{"compound": "orthorhombic PrBO₃", "method": "r2SCAN, at 300 K with vibrations", "V(300 K) from r2SCAN with phonon contributions [A^3/atom]": 12.21}
{"compound": "VB₄ (vanadium boride)", "space_group": "Pnnm, No. 58", "method": "r2SCAN", "B0 [GPa]": 231}
{"compound": "Hf₁₁C₈Cl₆", "space_group": "P3m1, No. 156", "method": "r2SCAN", "intermediate principal plasma energy normalized to the largest": 1, "integrated solar absorptance A_sol of an optically flat surface [%]": 56, "visible light transmittance of a film 200 nm thick [%]": 1, "quasi-static Q_LSPR (−ε1/ε2) at 555 nm": 0.00, "optical reflectivity at a wavelength of 555 nm [%]": 18, "polarization-dependent reflectance difference (555 nm) [points]": 6}
{"compound": "CaYAlSi₂ (calcium yttrium aluminum silicide)", "space_group": "Pnma, No. 62", "method": "r2SCAN", "net magnetization [μB per atom]": 0.00}
{"compound": "Sc3BiSb2", "space_group": "P63/mmc", "method": "r2SCAN", "net magnetization [μB per atom]": 0.00}
{"compound": "CaMgTe₂ (calcium magnesium telluride)", "space_group": "P3̄m1, No. 164", "system": "(101̄2) surface", "method": "r2SCAN+rVV10", "E_vac − E_VBM [eV]": 4.65}
{"compound": "Os₇RhSi₈ (osmium rhodium silicide)", "space_group": "R3, No. 146", "method": "r2SCAN, at 300 K with vibrations", "V(300 K) from r2SCAN with phonon contributions [A^3/atom]": 13.49}
{"compound": "RbCu2SbSe4", "space_group": "P3121", "method": "r2SCAN", "B0 [GPa]": 38}
{"compound": "Ga5Se8", "space_group": "F-43m", "method": "r2SCAN+rVV10", "V/N [A^3/atom]": 22.3}
{"compound": "MgIrH2", "space_group": "P4/mmm", "system": "(100) surface", "method": "PBEsol", "γ_surf [J m-2]": 1.26}
{"compound": "Mg5Cd2Ga", "space_group": "I4/mcm", "method": "r2SCAN, for the best-conducting or the mean polarisation", "Epl of the lowest plasmon mode (best-conducting or average polarization) [eV]": 11.67}
{"compound": "LiMgAuAl₂O₅", "space_group": "P2₁/m, No. 11", "method": "HSE06", "theoretical energy band gap [eV]": 2.52}